Computed values

Q: What does r2SCAN+rVV10 give for the reaction H* + H* → H2(g) (recombinative desorption) at two neighbouring top atoms (Al-H and Ga-H) on hydrogen-covered GaN(0001) (0.75 ML H coverage, 1.05 nm² surface cell)?
A: The R(H-H) in the transition-state geometry, new bond is 0.80 Å, the R(Al-H) in the transition-state geometry, bond broken is 1.96 Å, the R(Ga-H) in the transition-state geometry, bond broken is 2.48 Å and the lower bound on the size of the imaginary frequency along the reaction coordinate at the TS is 161 1/cm.

Task: estimate the r2SCAN+rVV10 result for the reaction N-H* + SiH2(NEt2)2 → N-SiH(NEt2)2* + H2 (SiH2(NEt2)2 = bis(diethylamino)silane) on amorphous Si3N4 with 4.3 NH2 and 4.3 NH per nm² (2.33 nm² cell) (remark: one patch of a glass that a learned potential made; the slab has a lower form).
Answer: H-H separation at the saddle point (bond formed in the reaction) 1.08 Å, d$_{TS}$(Si–N) of the bond formed in the reaction 1.84 Å, N–H separation at the saddle point for the bond that breaks 1.27 Å, Si–H separation at the saddle point for the bond that breaks 1.80 Å and lower bound for the imaginary normal-mode frequency of the first-order saddle point 1231 1/cm

Task: estimate the r2SCAN+rVV10 result for the reaction H(g) + CH3* → CH2* + H2(g) (abstraction by a radical) at a surface Si atom at a step's edge on 4H-SiC(000$\bar{1}$) with single-bilayer steps and hydrogen passivation everywhere but the reaction site (neighbouring Si site occupied by H, cell area 2.62 nm²).
Answer: R(H-H) in the transition-state geometry, new bond 0.95 Å, R(C-H) in the transition-state geometry, bond broken 1.33 Å and lower bound on the size of the imaginary frequency along the reaction coordinate at the TS 1117 1/cm

Q: What does r2SCAN+rVV10 give for the reaction GeH3* + H* → GeH2* + H2(g) (elimination from an adsorbed fragment; the group's H leaves with the other site's H, and its Ge atom bonds to that site) at the two atoms of one dimer (Si-GeH3 and Si-H) on otherwise hydrogen-terminated Si(001) 2x1 surface (2.36 nm² surface cell) (remark: the saddle may be that of another motion)?
A: The R(H-H) in the transition-state geometry, new bond is 0.75 Å, the transition-state interatomic distance of the Ge–Si bond made in the reaction is 3.62 Å, the R(Ge-H) in the transition-state geometry, bond broken is 3.18 Å, the R(Si-H) in the transition-state geometry, bond broken is 3.02 Å and the lower bound on the size of the imaginary frequency along the reaction coordinate at the TS is 35 1/cm.

Q: What does r2SCAN+rVV10 give for the reaction H* + H* → H2(g) (recombinative desorption) at the two atoms of one dimer (Si-H and Si-H) on H-covered Si0.5Ge0.5(001)-2×1 (2.46 nm² cell) (remark: one random arrangement of the alloy)?
A: The R(H-H) in the transition-state geometry, new bond is 0.96 Å, the TS bond length of the shorter of the two Si–H bonds that are cleaved is 1.69 Å, the TS bond length of the longer of the two Si–H bonds that are cleaved is 2.11 Å and the lower bound on the size of the imaginary frequency along the reaction coordinate at the TS is 832 1/cm.

Task: estimate the r2SCAN+rVV10 result for the reaction O-H* + SiHCl3 → O-SiCl3* + H2 (first ligand exchange) on amorphous SiO2 with 4.1 OH per nm² (1.45 nm² cell) (remark: one patch of a glass that a learned potential made).
Answer: H-H distance at the transition state (a bond that the reaction forms) 1.47 Å, TS bond length of the new Si-O bond 1.74 Å, TS bond length of the new H-O bond 1.08 Å, O-H distance at the transition state (a bond that the reaction breaks, shorter of two) 1.00 Å, O-H distance at the transition state (a bond that the reaction breaks, longer of two) 1.37 Å and saddle-point distance R(Si···H) of the bond broken in the reaction 1.53 Å

Task: estimate the r2SCAN+rVV10 result for the reaction SiH3* + H* → SiH2* + H2(g) (elimination from an adsorbed fragment; the group's H leaves with the other site's H) at the two atoms of one dimer (Ge-SiH3 and Ge-H) on otherwise hydrogen-terminated Ge(001) 2x1 surface (2.56 nm² surface cell).
Answer: R(H-H) in the transition-state geometry, new bond 0.77 Å, R(Si-H) in the transition-state geometry, bond broken 2.49 Å, R(Ge-H) in the transition-state geometry, bond broken 2.56 Å and lower bound on the size of the imaginary frequency along the reaction coordinate at the TS 182 1/cm

Task: estimate the r2SCAN+rVV10 result for the reaction H* + H* → H2(g) (recombinative desorption) at neighbouring atoms of two dimers in one row (Ge-H and Ge-H) on unrelaxed (coherent) Ge$_{0.875}$Sn$_{0.125}$(001)-(2×1) layer with the in-plane lattice of Ge, −1.9% strain, H-terminated surface (2.56 nm² surface cell) (remark: one random arrangement of the alloy).
Answer: R(H-H) in the transition-state geometry, new bond 0.81 Å, TS bond length of the shorter of the two Ge–H bonds that are cleaved 2.14 Å, TS bond length of the longer of the two Ge–H bonds that are cleaved 2.21 Å and lower bound on the size of the imaginary frequency along the reaction coordinate at the TS 65 1/cm